Simulation summary

We ran r2SCAN with a full core hole on an O atom (neighbours Ga at 1.93 Å (which has 5 O), Zn at 2.15 Å (4 O), In at 2.23 Å (6 O), In at 2.23 Å (4 O); 2.47 Å from the defect) at an O vacancy (charge +2; the missing O was bonded to 1 In, 1 Ga and 1 Zn; nearest metals Ga at 2.1 Å, Zn at 2.1 Å, In at 2.5 Å, Ga at 3.0 Å and Zn at 3.4 Å) in amorphous InGaZnO4 (remark: such values missed their lab check; a learned potential made the glass) and found that its defect-induced shift of the same atom's O K-edge onset is 0.08 eV and its defect-induced shift of the same atom's O K-edge absorption centroid is 0.00 eV.